C5H9NS2 (P-1) by r2SCAN+rVV10 → ∂Eg/∂p -125 meV/GPa, computed derivative of the band gap with respect to ln V 1.35 eV, computed dE_g^dir/d ln V 0.82 eV, modulus of hydrostatic compression 10.8 GPa